First-principles data

We ran r2SCAN on Al3C3Mo4V2 (C2/c) and found that its resistivity times mean free path along worst axis is 27.5 ×10⁻¹⁶ Ω m².

When Ag3Br8CdK3 (R-3m) is calculated with r2SCAN+rVV10, the electron density of states mass is 0.36 m_e, the effective density of conduction states at 300 K is 5.5e+18 per cm³, the distance to the next conduction band is 0.97 eV, the hole mass is 2.4 m_e, the hole density of states mass is 5.1 m_e and the effective density of valence states at 300 K is 2.9e+20 per cm³.

When Nd2GdAuO6 (P-1) is calculated with HSE06 (remark: 4f levels left out), the calculated least direct gap is 3.51 eV.

We ran r2SCAN on Cu4In6Y (I-42m) and found that its absorption of a small sphere in water (400 to 700 nm) is 11 μm²/μm³ and its absorption of a small sphere in water (700 to 1350 nm) is 3.5 μm²/μm³.

When Rh2SrZn3 (P6/mmm) is calculated with r2SCAN, the interband ε2 (3 eV) is 12 and the interband ε2 (5 eV) is 4.4.

We ran r2SCAN on PSc2Tl (R-3m) and found that its resistivity times mean free path along worst axis is 23.3 ×10⁻¹⁶ Ω m².

We ran GW (G0W0@r2SCAN) on Cs2HgO2 (I4/mmm) and found that its calculated band gap is 4.2 eV.

When CeLiO2 (P2_1/c) is calculated with r2SCAN+U, the elastic constant (C11) is 208 GPa, the elastic constant (C12) is 87.9 GPa, the elastic constant (C13) is 47.8 GPa, the elastic constant (C22) is 235 GPa, the elastic constant (C23) is 80.3 GPa and the elastic constant (C33) is 150 GPa.

We ran r2SCAN on Hf2VMn3 (R-3m) and found that its electrons per atom (filled shells, Hf 5d) is 3.2, its band centre from the Fermi level (filled shells, Hf 5d) is -1.86 eV, its electrons per atom (filled shells, V 3d) is 3.9, its band centre from the Fermi level (filled shells, V 3d) is -1.81 eV, its electrons per atom (filled shells, Mn 3d) is 5.8 and its band centre from the Fermi level (filled shells, Mn 3d) is -2.12 eV.

When O4PuSc (R-3m) is calculated with r2SCAN shifted to the HSE06 gap, the refractive index at 589 nm (across c) is 2.41 and the refractive index at 589 nm (along c) is 2.68.

We ran HSE06 on AuLaSSb (R-3m) and found that its calculated band gap with spin-orbit coupling is 0.00 eV.

When BaPPtZn2 (I4mm) is calculated with r2SCAN, the nearest neighbours (Pt–P) is 2.46 Å, the nearest neighbours (Pt–Zn) is 2.58 Å and the nearest neighbours (Ba–P) is 3.25 Å.

We ran r2SCAN on Ag8Al2Zn (C2/m) and found that its bulk modulus is 107 GPa.

We ran r2SCAN+U on NbV3O8 (Cm) and found that its bulk over shear modulus is 2.96, its longitudinal sound speed is 7.54 km/s, its transverse sound speed is 3.64 km/s, its mean sound speed is 4.09 km/s, its Debye temperature is 529 K and its minimum lattice thermal conductivity is 1.6 W/(m K).

When AlMnZr2 (P4/mmm) is calculated with r2SCAN, the reflectance (450 nm) is 49 %, the reflectance (550 nm) is 51 %, the reflectance (633 nm) is 63 % and the reflectance (650 nm) is 65 %.

We ran r2SCAN on K3CeTa2O9 (P-3m1) and found that its magnetisation is 0.054 T and its spin polarisation at Fermi level is -97 %.

We ran r2SCAN+rVV10 on C19H12N2O2 (C222_1) and found that its nearest neighbours (C–H) is 1.08 Å, its nearest neighbours (C–O) is 1.22 Å, its nearest neighbours (C–N) is 1.33 Å and its nearest neighbours (C–C) is 1.38 Å.

When AlBi2Ga (I-42d) is calculated with r2SCAN+rVV10, the formation energy is 0.0 eV/atom.

We ran r2SCAN on Al4IrLa (Pmma) and found that its formation energy is -0.8 eV/atom.

We ran r2SCAN on La4OS4Cl2 (Cmc21) and found that its nearest neighbours (La–O) is 2.37 Å, its nearest neighbours (La–S) is 2.85 Å and its nearest neighbours (La–Cl) is 2.94 Å.

We ran r2SCAN on AuCa2Pd3Sb4 (P-4m2) and found that its absorption of a small sphere in water (400 to 700 nm) is 23 μm²/μm³ and its absorption of a small sphere in water (700 to 1350 nm) is 6.8 μm²/μm³.

When K2O22U7 (Pbam) is calculated with r2SCAN, the electron density of states mass is 26 m_e, the effective density of conduction states at 300 K is 3.3e+21 per cm³, the distance to the next conduction band is 0.00 eV, the hole mass is 6.9 m_e, the hole density of states mass is 7.8 m_e and the effective density of valence states at 300 K is 5.4e+20 per cm³.

When AlSc3Zr2 (Cmmm) is calculated with r2SCAN, the nearest neighbours (Sc–Sc) is 3.10 Å and the nearest neighbours (Zr–Al) is 3.11 Å.

We ran r2SCAN on F6PbZn (R-3) and found that its electrons per atom (filled shells, F 2p) is 5.6 and its band centre from the valence band top (filled shells, F 2p) is -2.08 eV.

When Ge2RhRuY2 (Pmc2_1) is calculated with r2SCAN, the unscreened plasma energy of free electrons is 2.35 eV, the least unscreened plasma energy over polarisations is 1.78 eV, the lowest plasmon is 16.46 eV, the sunlight absorbed by an opaque piece is 50 %, the daylight through a 10 nm film is 27 % and the width of hyperbolic range is 0.00 eV.

When ZrRuPtIn (I-4m2) is calculated with r2SCAN, the reflectance (450 nm) is 54 %, the reflectance (550 nm) is 53 %, the reflectance (633 nm) is 52 % and the reflectance (650 nm) is 52 %.

We ran HSE06 on CdCsHSe2 (Cmme) and found that its calculated least direct gap is 3.02 eV and its calculated band gap with spin-orbit coupling is 2.91 eV.

When F9Hg2KRb3 (P-3m1) is calculated with r2SCAN, the mean Bader basin volume (Rb) is 28.5 Å³, the mean Bader basin volume (K) is 17.0 Å³, the mean Bader basin volume (Hg) is 16.4 Å³ and the mean Bader basin volume (F) is 17.1 Å³.

When Al4Ca2GaZn3 (P-4m2) is calculated with r2SCAN, the permittivity at 633 nm (ε1) is 4.2 and the permittivity at 633 nm (ε2) is 27.

We ran r2SCAN on Cu3Zn2Al8 (Cmmm) and found that its states at the Fermi level per eV per atom of its element (Cu 3d) is 0.080, its states at the Fermi level per eV per atom of its element (Zn 3d) is 0.016 and its states at the Fermi level per eV per atom of its element (Al 3p) is 0.21.

We ran r2SCAN on Ba2VSe3F2 (Pnma) and found that its hole mass (along a) is 11 m_e, its hole mass (along c) is 16 m_e and its hole mass (along b) is 49 m_e.

When phosphonium bromide (P4/nmm) is calculated with r2SCAN+rVV10, the electrons per atom (filled shells, P 3p) is 3.1, the electrons per atom (filled shells, H 1s) is 0.8, the band centre from the valence band top (filled shells, H 1s) is -5.27 eV, the electrons per atom (filled shells, Br 4p) is 5.7 and the band centre from the valence band top (filled shells, Br 4p) is -0.53 eV.